Cu2Al2Si5Se10 (C2); the study of doping limits (r²SCAN+rVV10, against HSE06's band edges); lowest Fermi level attainable by p-type doping, referenced to the VBM: 0.64 eV; n-type Fermi-level pinning position below the conduction band edge: 0.56 eV; min(n-type doping limit below CBM, p-type doping limit above VBM): 0.56 eV
DyY3S6 (P21/m); the study of doping limits (r²SCAN+rVV10, against HSE06's band edges); lowest Fermi level attainable by p-type doping, referenced to the VBM: 0.04 eV; n-type Fermi-level pinning position below the conduction band edge: -1.29 eV
MgAuScO3 (R3m); the study of doping limits (r²SCAN, against HSE06's band edges); lowest Fermi level attainable by p-type doping, referenced to the VBM: -0.86 eV; n-type Fermi-level pinning position below the conduction band edge: 2.84 eV
ordered In0.75Ga0.25N (I-42m); the study of doping limits (r²SCAN, against HSE06's band edges); lowest Fermi level attainable by p-type doping, referenced to the VBM: 0.14 eV; n-type Fermi-level pinning position below the conduction band edge: -2.63 eV
ZrAl4C4 (P-3m1); the study of doping limits (r²SCAN, against HSE06's band edges); lowest Fermi level attainable by p-type doping, referenced to the VBM: 0.18 eV; n-type Fermi-level pinning position below the conduction band edge: -1.51 eV
CaCu2ZrO4 (P2/c); the study of doping limits (r²SCAN, against HSE06's band edges); lowest Fermi level attainable by p-type doping, referenced to the VBM: 0.00 eV; n-type Fermi-level pinning position below the conduction band edge: 1.96 eV
α-SnS; the study of doping limits (r²SCAN+rVV10, against HSE06's band edges); lowest Fermi level attainable by p-type doping, referenced to the VBM: -0.44 eV; n-type Fermi-level pinning position below the conduction band edge: 0.08 eV
InGa3Sb2As2 (P2_1); the study of doping limits (r²SCAN+rVV10, against HSE06's band edges); lowest Fermi level attainable by p-type doping, referenced to the VBM: -0.80 eV; n-type Fermi-level pinning position below the conduction band edge: -0.33 eV